Simulation summary

Compound	Space group	Case	Theory	WF [eV]	experiment
In2SbS	P4/mmm	(210) surface	r2SCAN+rVV10	4.49	-
Hf4AuC2N(01-18) surface	R-3m, rhombohedral	-	r2SCAN	3.38	-
intermetallic AuZnAl(3 1 1) surface	Fddd, orthorhombic	-	r2SCAN	4.17	-
intermetallic Ta7Mo5(1 0 6) surface	P4/mmm, tetragonal	-	r2SCAN	4.72	-
LiGdCu2Sb2 (lithium gadolinium copper antimonide)	P-3m1, trigonal	(0001)-oriented surface	r2SCAN	3.36	-
Mn2Fe21B6	Fm-3m	(111) surface	r2SCAN	4.22	-
LiY4Zn3	I4/mmm	(114) surface	r2SCAN	3.51	-
Hf6ON2(11-21) surface	P-31m, trigonal	-	r2SCAN	3.85	-
intermetallic AuGa(2 1 0) surface	Pnma, orthorhombic	-	RPBE	4.39	-
Sc3Zr2Si3	P63/mcm	(0001) surface	r2SCAN	3.06	-
intermetallic Pr2CuGa3(10-11) surface	P6/mmm, hexagonal	-	r2SCAN	2.93	-
LiMgPdSb (lithium magnesium palladium antimonide)	F-43m, cubic	(1 1 0)-oriented surface	r2SCAN+rVV10	2.69	-
intermetallic Cu2ZrSn(11-20) surface	P6_3/mmc, hexagonal	-	PBEsol	4.63	-
Sc2Cu2Si3 (scandium copper silicide)	Cmcm, orthorhombic	(0 1 0)-oriented surface	r2SCAN	4.58	-
intermetallic Mg3Ag2(1 1 0) surface	I4/mmm, tetragonal	-	r2SCAN	4.09	-
Te3Se(1 1 0) surface	C2/m, monoclinic	-	r2SCAN+rVV10	4.89	-
intermetallic Ta3Nb2(1 0 5) surface	I4/mmm, tetragonal	-	r2SCAN+rVV10	4.82	-
Sc3ReO	Pm-3m	(110) surface	r2SCAN	3.19	-
V3Al2C	P4132	(110) surface	r2SCAN	4.34	-
CaF2-type NiSi2(3 1 1) surface	-	spin-unpolarized	r2SCAN	4.99	NiSi2 (Fm-3m): work function 5.03 eV
WPt	P4/mmm	(100) surface	r2SCAN	4.85	-
intermetallic Rh2Ga5(1 1 -1) surface	C2/c, monoclinic	-	r2SCAN	4.19	-
intermetallic NdMg2Ga4(0 1 3) surface	Immm, orthorhombic	-	r2SCAN	3.78	-
intermetallic Zr5InPb3(0001) surface	P6_3/mcm, hexagonal	-	r2SCAN	3.63	-